Simulation summary

Calculations on a substitutional Cu atom (Cu_Si) in diamond cubic silicon (space group Fd-3m) (charge +1, spin 1, about C3v symmetry, nucleus: Si with 3 Si at 2.34 to 2.38 Å and 1 Cu at 2.35 Å, 2.35 Å from the atom with the most spin, mean of 3 alike) with r2SCAN on HSE06 geometries (remark: the ground state is unsure) yield a net spin on the atom (in its Voronoi cell) of 0.216 electrons.
Calculations on the C–C complex (C_N–C_N) in beta-silicon nitride (charge -1, spin 1/2, on the N site with 3 Si at a mean 1.73 Å and the N site with 3 Si at a mean 1.73 Å, about C3h symmetry, nucleus: Si with 4 N at 1.73 to 1.74 Å, 4.35 Å from the atom with the most spin, mean of 6 alike) with HSE06 (remark: this charge is never the stable one) yield a net spin on the atom (in its Voronoi cell) of 0.001 electrons.
With PBEsol on HSE06 geometries, we obtain for an interstitial W atom (W_i) in baddeleyite-type hafnium oxide (charge +1, spin 1/2, about C1 symmetry, nucleus: Hf with 7 O at 2.07 to 2.31 Å and 1 W at 2.59 Å, 2.59 Å from the atom with the most spin) a net spin on the atom (in its Voronoi cell) of 0.013 electrons.
Calculations on a substitutional Ni impurity at the Si site (Ni_Si) in 4H-silicon carbide (4H polytype, charge +1, spin 1/2, on the hexagonal site of Si, about Cs symmetry, nucleus: C with 3 Si at 1.90 to 1.91 Å and 1 Ni at 1.93 Å, 1.93 Å from the atom with the most spin) with r2SCAN on HSE06 geometries yield a net spin on the atom (in its Voronoi cell) of 0.009 electrons.
Calculations on the C–Mg complex (C_O–Mg_Si) in alpha-quartz silica (charge -1, spin 1/2, about C1 symmetry, nucleus: Si with 4 O at 1.60 to 1.63 Å, 2.9 Å from the atom with the most spin) with DD-PBE0 on HSE06 geometries yield a net spin on the atom (in its Voronoi cell) of 0.009 electrons.
With r2SCAN on HSE06 geometries, we obtain for a substitutional Mg impurity at the Sn site (Mg_Sn) in cassiterite (tin dioxide) (charge 0, spin 1, about C2v symmetry, nucleus: Sn with 6 O at 1.99 to 2.18 Å, 2.18 Å from the atom with the most spin, mean of 2 alike) a net spin on the atom (in its Voronoi cell) of -0.007 electrons.
Calculations on the Al–vacancy complex (Al_Hf–V_O) in HZO (HfZrO4) (space group Pc) (polar orthorhombic phase, Hf and Zr in alternate (001) planes, charge 0, spin 1/2, on the O site with 2 Hf and 2 Zr at a mean 2.19 Å, about C1 symmetry, nucleus: Zr with 6 O at 2.03 to 2.26 Å, 3.52 Å from the atom with the most spin) with DD-PBE0 on HSE06 geometries yield a net spin on the atom (in its Voronoi cell) of 0.240 electrons.
Calculations on a vacancy of N next to interstitial H in Si2N2O (space group Cmc21) (charge -1, spin 1/2, about C1 symmetry, nucleus: Si with 1 H at 1.54 Å, 1 O at 1.66 Å and 2 N at 1.78 to 1.81 Å, with the most spin) with DD-PBE0 on HSE06 geometries (remark: this charge is never the stable one) yield a net spin on the atom (in its Voronoi cell) of 0.252 electrons.
Calculations on the vacancy–H complex (V_Ga–H_i) in alpha-gallium nitride (charge -1, spin 1/2, about C1 symmetry, nucleus: Ga with 4 N at 1.92 to 1.95 Å, 1.94 Å from the atom with the most spin) with DD-PBE0 on HSE06 geometries yield a net spin on the atom (in its Voronoi cell) of -0.002 electrons.
With HSE06, we obtain for an interstitial Cu atom (Cu_i) in corundum (alumina) (charge +2, spin 1/2, about Ci symmetry, nucleus: Cu with 6 O at 1.93 to 2.06 Å and 2 Al at 2.25 Å, part of the defect and with the most spin) a net spin on the atom (in its Voronoi cell) of 0.704 electrons, a net s spin on the atom (in its PAW sphere) of 0.003 electrons, a net p spin on the atom (in its PAW sphere) of -0.005 electrons and a net d spin on the atom (in its PAW sphere) of 0.712 electrons.
With r2SCAN on HSE06 geometries, we obtain for an O interstitial (O_i) in hexagonal lanthanum oxide (charge +1, spin 1/2, about Ci symmetry, nucleus: La with 7 O at 2.37 to 2.75 Å, 4.11 Å from the atom with the most spin, mean of 2 alike) (remark: this charge is never the stable one) a net spin on the atom (in its Voronoi cell) of 0.000 electrons.
With DD-PBE0 on HSE06 geometries, we obtain for Fe on Ga's site in β-Ga2O3 (space group C2/m) (charge +1, spin 2, on the Ga site with 6 O at a mean 2.00 Å, about C1 symmetry, nucleus: Fe with 6 O at 1.84 to 2.16 Å, part of the defect and with the most spin) (remark: the ground state is unsure) a net spin on the atom (in its Voronoi cell) of 3.662 electrons.
With PBEsol on HSE06 geometries, we obtain for a vacancy of O in cubic Y2O3 (space group Ia-3) (charge +1, spin 1/2, about C1 symmetry, nucleus: Y with 5 O at 2.17 to 2.27 Å, 4.23 Å from the atom with the most spin) a net spin on the atom (in its Voronoi cell) of 0.168 electrons.
With r2SCAN on HSE06 geometries, we obtain for an As-site vacancy (V_As) in cubic gallium arsenide (charge 0, spin 1/2, about Cs symmetry, nucleus: Ga with 4 As at 2.45 to 2.46 Å, 4.13 Å from the atom with the most spin) (remark: this charge is never the stable one) a net spin on the atom (in its Voronoi cell) of 0.023 electrons.